Relaxed structures from a DFT study of N on O's site near the interface of amorphous HfO2 on amorphous InGa3Zn2O8

They can include metastable forms and reference structures, such as a clean host or a free molecule. Learned potentials proposed many of the starting structures, and made any amorphous part.

A periodic cell (Ga30Hf40In10NO159Zn20, charge +3), relaxed in r2SCAN:
260
Lattice="11 0 0 0 11 0 0 0 25.96" pbc="T T T"
O 0.629 1.304 0.342
Ga 0.855 4.786 0.258
Ga 1.836 9.324 0.55
O 4.528 5.707 0.723
O 4.311 10.975 0.651
O 0.56 8.02 0.807
O 3.486 8.446 0.899
Zn 4.792 1.876 0.992
O 10.291 5.8 0.961
In 9.685 2.453 1.059
O 7.707 9.941 1.322
Zn 7.291 0.833 1.741
O 1.864 5.508 1.695
O 7.193 5.864 1.711
Zn 7.096 7.966 1.78
In 9.808 9.806 1.801
O 1.067 10.362 1.909
Ga 1.416 1.315 2.076
Zn 5.741 4.57 2.092
Ga 4.532 9.778 2.099
O 3.174 2.039 2.153
O 6.227 2.624 2.17
O 0.603 3.081 2.299
Ga 0.538 6.777 2.277
O 9.047 7.765 2.321
O 9.348 0.862 2.414
In 3.497 6.778 2.454
O 8.893 3.726 2.558
Ga 8.902 5.614 2.551
Zn 2.681 3.848 2.695
O 5.268 8.082 2.849
O 5.795 0.062 2.999
O 1.746 7.865 3.152
O 4.278 4.919 3.385
O 3.37 10.191 3.472
O 10.603 5.821 3.566
Zn 4.083 1.039 3.687
Zn 7.552 2.893 3.66
Ga 1.53 9.684 3.694
Ga 0.192 4.089 3.827
O 10.33 9.659 3.943
O 1.193 0.824 3.994
O 8.182 6.052 4.325
In 10.099 0.83 4.419
In 9.068 7.972 4.464
Ga 6.762 10.687 4.505
O 1.919 4.277 4.557
Ga 5.502 7.875 4.701
O 7.119 8.922 4.715
O 8.035 1.036 4.885
O 3.553 6.945 4.864
O 10.266 3.009 4.989
Ga 3.482 5.085 5.145
O 3.744 2.062 5.228
O 6.726 3.537 5.25
O 1.658 9.369 5.551
Ga 7.272 5.22 5.656
O 5.939 6.468 5.774
In 1.915 1.403 5.913
O 5.906 0.36 6.006
Ga 2.83 8.114 6.064
Zn 5.088 2.966 6.218
O 4.628 8.791 6.344
O 10.854 0.354 6.412
O 9.723 7.982 6.429
Zn 0.052 9.344 6.612
Ga 7.475 1.331 6.703
Ga 10.403 3.534 6.739
O 4.056 4.578 6.841
Ga 4.735 10.499 7.088
O 3.034 0.15 7.316
O 0.993 2.721 7.261
O 10.562 5.274 7.254
O 7.953 5.286 7.41
Zn 5.694 7.363 7.416
O 9.032 2.436 7.459
Ga 9.149 6.716 7.614
O 6.334 2.417 7.71
O 2.135 7.499 7.654
O 8.277 10.908 7.743
Ga 9.963 0.771 7.955
Zn 1.067 5.94 8.071
O 7.413 7.823 8.279
O 0.482 9.783 8.558
Ga 4.214 4.72 8.746
O 5.687 10.585 8.702
Ga 7.403 9.619 8.813
Ga 2.201 10.443 8.799
In 7.721 3.618 8.878
O 4.596 6.766 8.904
Zn 1.677 2.646 8.964
O 3.748 2.913 9.127
Zn 5.412 1.629 9.189
O 10.227 7.126 9.19
Ga 2.894 7.525 9.399
O 2.426 5.572 9.503
O 3.487 9.322 9.537
O 5.971 4.632 9.586
O 10.287 1.105 9.686
O 2.01 0.839 9.928
Ga 10.835 8.819 9.992
In 6.35 6.641 10.124
O 9.233 4.199 10.187
O 8.926 9.697 10.201
O 7.466 1.902 10.374
Ga 9.703 5.923 10.53
O 6.461 8.968 10.507
O 1.43 7.924 10.623
Ga 4.881 10.046 10.625
O 1.26 3.292 10.73
Ga 8.854 0.728 10.761
O 4.938 0.966 10.99
In 3.203 2.199 11.146
O 8.233 6.839 11.082
Zn 0.701 0.457 11.324
Ga 1.939 5.048 11.288
Ga 8.042 8.626 11.493
O 0.078 5.457 11.649
O 3.555 4.194 11.707
In 10.378 3.304 11.82
O 0.011 9.623 11.844
Zn 6.337 2.15 11.945
O 5.432 6.624 11.988
O 10.082 1.278 12.244
O 4.488 9.486 12.333
Ga 1.084 8.102 12.517
N 8.218 0.12 12.628
O 2.282 0.956 12.622
Ga 4.95 4.995 12.564
O 2.079 6.403 12.824
O 5.902 3.529 13.141
O 7.327 0.752 13.221
Zn 5.72 8.216 13.159
O 7.697 8.625 13.252
O 1.04 3.552 13.421
O 10.55 7.418 13.434
Zn 3.249 10.315 13.425
Zn 9.862 10.332 13.494
O 9.495 4.277 13.563
Hf 0.197 5.469 13.836
O 2.068 8.701 14.082
Hf 1.934 2.03 14.329
O 4.235 5.289 14.285
Zn 8.97 7.681 14.477
Hf 3.139 6.946 14.666
O 0.186 10.551 14.844
O 4.976 7.823 14.901
O 2.908 0.14 15.132
O 5.339 1.772 15.106
Hf 5.138 3.753 15.234
O 1.623 5.713 15.307
O 8.603 10.591 15.402
O 8.579 2.186 15.456
O 3.072 3.108 15.531
Hf 8.734 4.204 15.509
O 6.901 4.895 15.546
O 5.718 10.269 15.487
Hf 7.015 0.812 15.638
O 10.044 5.78 15.575
O 0.758 1.861 15.871
O 7.984 7.719 16.085
Hf 1.298 9.427 16.12
Hf 10.035 0.804 16.152
Hf 6.166 8.523 16.446
O 2.688 7.803 16.547
Hf 4.225 0.21 16.634
O 10.922 7.978 16.638
O 0.026 3.941 17.037
Hf 0.59 6.038 17.032
O 5.305 3.9 17.233
Hf 1.867 3.016 17.292
O 6.107 1.022 17.51
O 10.489 10.304 17.497
O 8.432 4.227 17.554
O 5.41 7.02 17.583
O 2.424 10.343 17.564
Hf 6.781 5.433 17.849
Hf 9.129 8.4 17.752
O 9.467 1.656 17.926
O 3.53 1.781 17.876
O 4.887 9.593 17.851
O 7.492 9.592 17.897
O 2.176 4.897 17.994
Hf 3.61 7.953 18.45
O 8.186 6.783 18.631
O 1.06 1.735 18.661
Hf 10.003 3.541 18.809
Hf 5.274 2.709 18.889
O 10.688 5.709 18.852
O 1.617 7.515 18.971
Hf 10.122 0.309 19.292
Hf 6.501 10.847 19.318
Hf 2.638 0.459 19.415
O 6.13 4.605 19.529
O 10.097 8.391 19.53
O 3.794 6.361 19.692
O 6.952 1.963 19.79
O 4.659 0.809 19.894
Hf 1.724 5.601 19.935
O 3.232 9.361 20.026
O 0.84 10.648 20.133
O 8.401 10.706 20.138
O 0.7 3.868 20.234
O 8.81 4.429 20.166
Hf 9.415 6.406 20.413
O 9.888 1.988 20.459
O 4.183 3.344 20.466
Hf 0.932 8.675 20.581
O 6.16 9.687 20.964
O 2.36 1.579 21.153
Hf 4.7 5.257 21.244
Hf 7.577 3.23 21.288
O 0.369 6.712 21.253
O 8.054 7.626 21.302
Hf 0.548 2.318 21.531
O 2.609 5.497 21.751
Hf 4.348 8.988 21.872
O 10.31 9.432 21.932
Hf 8.153 9.552 21.858
O 6.603 4.843 22.031
O 5.279 7.128 22.004
Hf 4.182 1.988 22.105
O 2.297 8.338 22.133
O 9.11 5.617 22.387
O 6.197 2.092 22.479
O 4.181 10.918 22.496
O 8.655 2.812 22.941
O 4.219 3.95 22.94
Hf 7.247 6.617 22.942
O 0.45 3.492 23.109
Hf 1.624 6.669 23.119
O 0.441 0.918 23.208
O 7.269 8.636 23.516
O 8.718 10.714 23.498
Hf 10.713 10.121 23.767
Hf 9.617 4.386 23.903
O 3.174 1.681 24.029
O 0.326 8.146 23.95
O 4.303 8.883 23.991
Hf 7.094 2.159 24.402
O 3.126 6.335 24.398
O 0.32 5.745 24.536
O 5.824 5.935 24.475
O 6.066 0.261 24.63
Hf 3.928 10.814 24.56
Hf 1.254 2.175 24.652
O 8.547 6.412 24.678
Hf 4.141 4.462 24.85
O 1.92 10.232 24.925
O 8.045 3.844 25.136
Hf 7.517 9.954 25.165
O 5.425 2.963 25.396
Hf 10.204 7.316 25.409
Hf 4.671 7.434 25.358
O 10.669 3.461 25.505
O 2.326 3.796 25.491
O 9.628 9.375 25.514
Zn 7.219 5.433 25.825
O 8.176 1.205 25.864
O 6.318 8.369 25.949

A periodic cell (Ga30Hf40In10NO159Zn20, charge +2, net moment 1 μB), relaxed in r2SCAN:
260
Lattice="11 0 0 0 11 0 0 0 25.96" pbc="T T T"
O 6.314 8.381 -0.002
Ga 0.859 4.806 0.248
O 0.631 1.314 0.345
Ga 1.836 9.331 0.549
O 4.529 5.723 0.732
O 4.31 10.981 0.658
O 0.569 8.019 0.807
O 3.484 8.455 0.907
Zn 4.786 1.883 0.988
O 10.286 5.809 0.963
In 9.695 2.451 1.063
O 7.702 9.951 1.331
Zn 7.286 0.842 1.741
O 1.861 5.511 1.695
O 7.192 5.87 1.714
Zn 7.096 7.971 1.785
In 9.805 9.814 1.807
O 1.063 10.365 1.908
Ga 1.418 1.316 2.082
Zn 5.742 4.572 2.096
Ga 4.535 9.78 2.102
O 3.175 2.043 2.156
O 6.225 2.621 2.166
O 0.604 3.075 2.315
Ga 0.538 6.78 2.279
O 9.054 7.774 2.312
O 9.348 0.865 2.424
O 8.889 3.724 2.549
Ga 8.905 5.61 2.539
In 3.498 6.779 2.459
Zn 2.678 3.851 2.696
O 5.268 8.086 2.856
O 5.797 0.063 3.009
O 1.744 7.865 3.157
O 4.278 4.919 3.386
O 3.37 10.194 3.469
O 10.603 5.817 3.564
Zn 4.089 1.042 3.685
Zn 7.561 2.878 3.652
Ga 1.532 9.684 3.695
Ga 0.198 4.089 3.841
O 10.339 9.653 3.943
O 1.199 0.809 3.998
O 8.181 6.057 4.303
In 10.104 0.826 4.426
In 9.078 7.965 4.461
Ga 6.767 10.679 4.509
O 1.925 4.287 4.554
Ga 5.507 7.873 4.708
O 7.129 8.913 4.707
O 8.04 1.023 4.901
O 3.552 6.944 4.864
O 10.261 2.994 4.98
O 3.741 2.047 5.235
O 6.693 3.545 5.2
Ga 3.487 5.085 5.151
Ga 7.271 5.207 5.619
O 1.682 9.375 5.555
O 5.942 6.454 5.764
In 1.936 1.33 5.929
O 5.918 0.326 6.022
Ga 2.84 8.104 6.08
Zn 5.093 2.957 6.207
O 10.861 0.32 6.406
O 9.742 7.955 6.423
O 4.644 8.762 6.355
Zn 0.073 9.312 6.613
Ga 7.488 1.279 6.733
Ga 10.422 3.493 6.736
O 4.074 4.579 6.841
Ga 4.778 10.452 7.127
O 10.601 5.242 7.185
O 3.077 0.121 7.338
O 1 2.659 7.257
O 7.987 5.236 7.353
Zn 5.711 7.317 7.426
O 9.052 2.394 7.465
Ga 9.175 6.663 7.59
O 6.344 2.409 7.682
O 2.137 7.494 7.665
O 8.298 10.863 7.761
Ga 9.982 0.722 7.959
Zn 1.012 5.966 8.141
O 7.44 7.748 8.254
O 0.506 9.767 8.547
Ga 4.241 4.746 8.748
O 5.74 10.549 8.724
In 7.744 3.645 8.845
Ga 2.218 10.427 8.816
Zn 1.723 2.684 8.945
O 4.61 6.765 8.923
Ga 7.497 9.525 8.85
Zn 5.383 1.636 9.141
O 3.759 2.945 9.132
O 10.303 7.001 9.143
Ga 2.902 7.521 9.409
O 2.43 5.588 9.529
O 6.003 4.655 9.566
O 3.498 9.31 9.563
O 10.291 1.06 9.694
O 2.01 0.854 9.9
Ga 10.803 8.766 9.946
O 9.023 9.439 10.105
O 9.272 4.183 10.189
In 6.391 6.653 10.169
O 7.457 2.033 10.305
O 6.494 8.921 10.511
Ga 9.698 5.914 10.562
O 1.4 7.929 10.626
Ga 4.934 10.033 10.614
O 1.278 3.301 10.721
Ga 8.851 0.907 10.771
O 4.913 0.973 10.931
O 8.267 6.866 11.109
In 3.178 2.184 11.167
Zn 0.688 0.454 11.275
Ga 1.959 5.052 11.306
Ga 8.057 8.71 11.624
O 3.556 4.166 11.732
O 0.092 5.446 11.681
Zn 6.304 2.216 11.827
In 10.431 3.31 11.858
O 0.038 9.65 11.884
O 5.379 6.571 11.986
N 7.971 10.779 12.04
O 10.079 1.295 12.266
O 4.534 9.486 12.332
Ga 1.075 8.1 12.522
O 2.256 0.923 12.618
Ga 4.941 4.952 12.608
O 7.073 0.474 12.773
O 2.106 6.404 12.833
O 5.88 3.454 13.171
Zn 5.689 8.132 13.174
O 7.617 8.336 13.348
Zn 3.265 10.307 13.4
Zn 10 10.476 13.38
O 1.045 3.498 13.457
O 10.592 7.399 13.462
O 9.504 4.257 13.605
Hf 0.202 5.45 13.863
O 2.08 8.713 14.088
O 4.248 5.279 14.332
Hf 1.84 1.897 14.382
Zn 8.968 7.58 14.506
Hf 3.136 6.94 14.681
Hf 7.06 0.724 14.79
O 0.325 10.746 14.831
O 4.927 7.877 14.945
O 8.739 10.613 14.96
O 3.002 0.143 15.127
O 5.375 1.75 15.225
Hf 5.115 3.732 15.3
O 1.617 5.704 15.326
O 8.45 2.147 15.387
O 3.032 3.025 15.527
Hf 8.717 4.194 15.542
O 5.883 10.309 15.497
O 6.887 4.878 15.552
O 10.008 5.82 15.579
O 0.656 1.922 15.958
Hf 9.953 0.837 16.118
Hf 1.359 9.472 16.072
O 7.996 7.734 16.153
Hf 6.184 8.541 16.471
Hf 4.37 0.299 16.639
O 2.656 7.784 16.56
O 10.94 8.058 16.643
O 0.016 4.024 17.044
Hf 0.602 6.112 17.046
Hf 1.846 3.047 17.3
O 5.24 3.955 17.268
O 10.277 10.347 17.465
O 8.415 4.26 17.568
O 5.405 7.041 17.604
O 2.382 10.374 17.556
O 5.971 1.076 17.699
Hf 9.118 8.431 17.785
O 4.854 9.608 17.797
O 3.482 1.806 17.916
O 9.475 1.756 17.891
Hf 6.771 5.468 17.891
O 7.471 9.602 17.927
O 2.169 4.931 18.008
Hf 3.599 7.981 18.447
O 1.015 1.79 18.697
O 8.158 6.801 18.684
Hf 10.007 3.602 18.812
Hf 5.257 2.718 18.904
O 10.681 5.755 18.857
O 1.609 7.538 18.98
Hf 10.113 0.403 19.258
Hf 6.51 10.917 19.327
Hf 2.626 0.485 19.405
O 6.12 4.63 19.556
O 10.093 8.385 19.556
O 3.792 6.401 19.708
O 6.944 1.999 19.857
Hf 1.729 5.635 19.947
O 4.614 0.868 20.013
O 3.241 9.392 20.019
O 0.809 10.659 20.078
O 8.422 10.745 20.136
O 8.799 4.469 20.172
O 0.687 3.917 20.261
Hf 9.411 6.433 20.429
O 9.854 2.048 20.467
O 4.139 3.384 20.472
Hf 0.913 8.706 20.586
O 6.164 9.724 20.982
O 2.318 1.582 21.171
Hf 4.699 5.27 21.249
Hf 7.593 3.261 21.31
O 0.37 6.735 21.272
O 8.059 7.657 21.327
Hf 0.528 2.355 21.534
O 2.612 5.532 21.765
Hf 4.352 9.008 21.866
O 10.314 9.46 21.943
Hf 8.147 9.586 21.857
O 5.283 7.152 22.013
Hf 4.178 1.984 22.07
O 6.6 4.869 22.05
O 2.292 8.372 22.134
O 9.103 5.629 22.404
O 6.191 2.122 22.506
O 4.175 10.925 22.513
O 4.214 3.962 22.94
O 8.664 2.823 22.965
Hf 7.24 6.642 22.951
O 0.451 3.516 23.123
Hf 1.622 6.702 23.12
O 0.425 0.943 23.216
O 7.267 8.664 23.526
O 8.713 10.736 23.506
Hf 10.707 10.145 23.775
Hf 9.614 4.404 23.92
O 3.169 1.69 24.032
O 0.317 8.168 23.959
O 4.3 8.896 23.997
Hf 7.088 2.177 24.411
O 3.118 6.351 24.41
O 0.317 5.767 24.542
O 5.816 5.951 24.48
O 6.063 0.278 24.645
Hf 3.924 10.829 24.563
Hf 1.256 2.188 24.652
O 8.538 6.436 24.692
Hf 4.138 4.475 24.839
O 1.915 10.244 24.928
O 8.039 3.862 25.148
Hf 7.513 9.97 25.172
O 5.42 2.982 25.405
Hf 10.199 7.335 25.416
Hf 4.664 7.449 25.363
O 10.671 3.476 25.516
O 2.326 3.81 25.492
O 9.627 9.395 25.527
Zn 7.206 5.448 25.827
O 8.179 1.216 25.873

A periodic cell (Ga30Hf40In10NO159Zn20, charge +1), relaxed in r2SCAN:
260
Lattice="11 0 0 0 11 0 0 0 25.96" pbc="T T T"
O 6.304 8.371 0.01
Ga 0.876 4.824 0.221
O 0.629 1.323 0.363
Ga 1.838 9.346 0.549
O 4.531 5.739 0.741
O 4.304 10.993 0.666
O 0.562 8.043 0.812
O 3.481 8.461 0.91
Zn 4.782 1.897 0.98
O 10.295 5.827 0.962
In 9.705 2.457 1.069
O 7.705 9.95 1.336
Zn 7.289 0.849 1.729
O 1.861 5.519 1.689
O 7.203 5.881 1.718
Zn 7.102 7.977 1.789
In 9.808 9.827 1.81
O 1.071 10.375 1.924
Ga 1.423 1.323 2.09
Zn 5.725 4.59 2.066
Ga 4.532 9.789 2.098
O 3.178 2.051 2.167
O 6.223 2.642 2.161
O 0.61 3.073 2.343
Ga 0.541 6.791 2.271
O 9.066 7.788 2.33
O 9.354 0.875 2.444
Ga 8.917 5.63 2.542
In 3.502 6.787 2.455
O 8.915 3.742 2.564
Zn 2.666 3.863 2.69
O 5.269 8.099 2.864
O 5.806 0.08 3.003
O 1.746 7.873 3.161
O 4.27 4.922 3.385
O 3.379 10.201 3.481
Zn 7.549 2.923 3.633
O 10.618 5.831 3.569
Zn 4.098 1.053 3.686
Ga 1.538 9.693 3.703
Ga 0.193 4.099 3.852
O 1.207 0.824 4.02
O 10.341 9.68 3.965
O 8.202 6.078 4.315
In 10.12 0.851 4.451
In 9.093 7.986 4.471
Ga 6.792 10.701 4.493
O 1.924 4.273 4.574
Ga 5.514 7.898 4.709
O 7.142 8.934 4.707
O 8.068 1.037 4.92
O 3.543 6.938 4.873
O 10.27 3.027 5.024
O 6.695 3.591 5.179
Ga 3.49 5.082 5.15
O 3.765 2.044 5.251
Ga 7.287 5.237 5.633
O 1.665 9.379 5.562
O 5.96 6.49 5.772
In 1.938 1.385 5.939
O 5.946 0.336 6.006
Ga 2.825 8.107 6.072
Zn 5.119 2.976 6.205
O 4.632 8.774 6.329
O 9.764 7.987 6.434
O 10.878 0.385 6.475
Zn 0.057 9.382 6.627
Ga 7.54 1.263 6.747
Ga 10.438 3.532 6.778
O 4.084 4.59 6.841
Ga 4.762 10.474 7.071
O 3.06 0.127 7.331
O 1.026 2.71 7.289
O 10.592 5.279 7.273
O 7.999 5.27 7.37
Zn 5.713 7.347 7.43
O 9.108 2.414 7.535
O 6.385 2.417 7.637
Ga 9.161 6.726 7.616
O 2.117 7.549 7.676
O 8.37 10.897 7.808
Ga 10.051 0.774 8.093
Zn 1.063 5.963 8.135
O 7.458 7.803 8.252
O 0.445 9.895 8.611
O 5.751 10.523 8.638
Ga 4.244 4.731 8.765
Ga 7.417 9.581 8.825
Ga 2.242 10.443 8.832
Zn 1.815 2.722 8.947
In 7.746 3.621 8.857
O 4.619 6.773 8.92
Zn 5.473 1.571 9.109
O 3.821 2.907 9.083
O 10.244 7.132 9.195
Ga 2.919 7.515 9.407
O 6.026 4.665 9.532
O 2.44 5.572 9.496
O 3.516 9.313 9.549
O 2.056 0.858 9.941
O 10.24 1.18 9.905
Ga 10.866 8.803 10.003
O 7.363 1.862 10.185
O 9.22 4.181 10.238
In 6.38 6.644 10.162
O 8.84 9.751 10.241
O 6.439 8.9 10.507
Ga 9.703 5.919 10.56
O 1.457 7.925 10.598
Ga 8.684 0.689 10.742
O 1.334 3.295 10.712
Ga 4.888 9.995 10.698
O 4.897 0.886 10.841
O 8.275 6.907 11.073
Zn 0.719 0.479 11.227
In 3.29 2.226 11.159
Ga 1.985 5.032 11.348
O 3.684 4.26 11.528
O 0.099 5.442 11.617
Ga 8.011 8.683 11.588
In 10.454 3.23 11.814
O 0.07 9.657 11.765
Zn 6.3 2.008 11.852
O 5.544 6.559 12.047
O 4.49 9.391 12.376
Ga 1.134 8.122 12.505
O 6.971 0.206 12.561
N 8.468 0.654 12.623
Ga 5.016 4.927 12.567
O 2.836 1.075 12.824
O 0.047 1.42 12.779
O 2.135 6.426 12.774
O 5.882 3.378 13.081
Zn 5.765 8.155 13.218
O 1.293 3.781 13.318
O 7.717 8.574 13.337
Zn 10.055 10.635 13.329
O 10.583 7.443 13.369
O 9.616 4.171 13.568
Zn 3.41 10.309 13.58
Hf 0.19 5.506 13.793
O 2.111 8.683 14.044
Hf 1.71 2.049 14.147
O 4.241 5.228 14.256
Hf 7.211 0.67 14.554
Hf 3.155 6.918 14.642
Zn 9.067 7.747 14.567
O 4.955 7.815 14.931
O 0.044 10.432 14.956
O 5.544 1.745 15.177
Hf 5.133 3.702 15.241
O 8.543 2.116 15.307
O 1.593 5.732 15.277
O 5.818 10.315 15.293
O 2.858 10.928 15.334
O 8.483 10.52 15.448
O 3.048 2.926 15.477
Hf 8.766 4.136 15.53
O 6.915 4.805 15.467
O 9.98 5.832 15.496
O 0.641 1.816 15.832
O 7.965 7.744 16.146
Hf 1.394 9.434 16.091
Hf 9.884 0.763 16.194
Hf 6.167 8.644 16.438
Hf 4.499 0.431 16.459
O 2.65 7.744 16.525
O 10.878 8.006 16.677
O 10.937 3.965 16.944
Hf 0.532 6.062 16.979
Hf 1.8 2.944 17.196
O 5.223 3.951 17.206
O 8.393 4.274 17.538
O 5.4 7.123 17.582
O 4.734 9.699 17.627
O 10.155 10.32 17.632
O 5.979 1.104 17.736
Hf 6.751 5.518 17.821
Hf 9.076 8.462 17.79
O 2.116 10.142 17.8
O 3.445 1.746 17.881
O 9.443 1.76 17.94
O 2.094 4.834 17.956
O 7.355 9.555 18.019
Hf 3.563 8.051 18.393
O 0.977 1.751 18.671
O 8.148 6.79 18.676
Hf 9.987 3.604 18.794
O 10.675 5.726 18.829
Hf 5.242 2.747 18.87
O 1.602 7.532 18.996
Hf 10.113 0.423 19.327
Hf 2.62 0.436 19.373
Hf 6.502 10.96 19.359
O 6.061 4.7 19.474
O 3.773 6.402 19.637
O 10.062 8.351 19.577
O 6.925 2.053 19.872
Hf 1.732 5.621 19.88
O 4.615 0.889 20.023
O 3.313 9.397 20.032
O 8.761 4.471 20.131
O 0.793 10.696 20.213
O 8.401 10.778 20.188
O 0.666 3.915 20.262
O 4.132 3.395 20.442
Hf 9.397 6.42 20.401
O 9.815 2.095 20.518
Hf 0.876 8.695 20.556
O 6.157 9.728 21.003
O 2.328 1.593 21.156
Hf 4.698 5.288 21.165
Hf 7.642 3.243 21.329
O 0.355 6.72 21.265
O 8.047 7.633 21.333
Hf 0.542 2.362 21.524
O 2.615 5.537 21.716
Hf 4.352 9.008 21.855
Hf 8.124 9.567 21.863
Hf 4.184 1.981 22.027
O 6.594 4.858 21.997
O 5.275 7.144 22.002
O 10.272 9.427 21.959
O 2.277 8.373 22.11
O 9.082 5.576 22.39
O 6.204 2.121 22.521
O 4.178 10.928 22.516
O 4.211 3.958 22.905
Hf 7.226 6.613 22.929
O 8.673 2.796 23.012
O 0.462 3.505 23.134
Hf 1.625 6.7 23.07
O 0.414 0.937 23.228
O 7.246 8.642 23.534
O 8.689 10.727 23.515
Hf 10.688 10.142 23.761
Hf 9.619 4.398 23.925
O 3.17 1.698 24.03
O 0.339 8.176 23.964
O 4.284 8.898 24.005
Hf 7.093 2.176 24.418
O 3.118 6.341 24.389
O 0.323 5.771 24.528
O 5.813 5.941 24.477
Hf 3.927 10.839 24.554
O 6.067 0.276 24.667
Hf 1.26 2.177 24.651
O 8.549 6.441 24.677
Hf 4.137 4.467 24.786
O 1.921 10.27 24.94
O 8.038 3.874 25.158
Hf 7.505 9.948 25.167
O 5.418 2.991 25.404
Hf 10.21 7.34 25.401
Hf 4.653 7.442 25.351
O 10.682 3.485 25.528
O 2.334 3.81 25.487
O 9.62 9.392 25.525
Zn 7.214 5.469 25.823
O 8.189 1.23 25.893
